Simulation summary

amorphous InGaZnO₄ with a low mass density of 5.24 g cm⁻³, O atom (neighbours Zn at 1.92 Å (which has 4 O), Zn at 2.01 Å (3 O), In at 2.07 Å (5 O), In at 2.42 Å (5 O)), pristine, quenched model 1, 1 eV broadening, energies calibrated against the measured ZnO peak
functional: r2SCAN with a full core hole
remark: such values missed their lab check; a learned potential made the glass
O K-edge XANES onset energy at σ = 0.25 Mb: 531.67 eV
intensity-weighted mean energy of the O K-edge absorption (528–548 eV): 538.51 eV
E_peak (O K-edge XAS, peak 1 of 3): 532.9 eV
energy position of oxygen K-edge XANES peak 2 of 3: 536.1 eV
oxygen K-edge NEXAFS peak position (3rd peak out of 3): 540.0 eV